La2S3 [Pnma], (010) surface, 6.1 Å film | LDA | E_vac − E_CBM 3.47 eV
Sb2SeTe2 [R3m], sheet, 2 layers | PBE+D3(BJ) (remark: doubtful) | E_vac − E_CBM 4.88 eV
cadmium chloride CdCl2 [R-3m], sheet, 1-layer | PBE+D3(BJ) | E_vac − E_CBM 4.06 eV
zirconium titanium oxide ZrTiO4 [C2/m], (100)-oriented surface, 10.4 Å thick film | PBE | E_vac − E_CBM 3.67 eV
MgI2, sheet | PBE+D3(BJ) | E_vac − E_CBM 2.60 eV
Ge3Si2Sn [Imm2], (010)-oriented surface, hydrogen-terminated film, 12.1 Å thick | PBE0@PBE | E_vac − E_CBM 2.96 eV
lead tin selenide PbSnSe2 [R-3m], (11-20)-oriented surface, 8.5 Å thick film | HSE06@PBE | E_vac − E_CBM 3.55 eV
rutile-type O2Si, (001)-oriented surface, 6.7 Å thick film | PBE | E_vac − E_CBM 4.58 eV; vs expt.: O2Si (amorphous): electron affinity = 0.9 eV (300 K, approximate)